Crystal & Symmetry & Method & avg. distance from Al to its 12 NNs [Å] \\
\hline
monoclinic Mg$_{3}$Al$_{4}$ & C2/m, #12 & DFT-LDA & 2.941 \\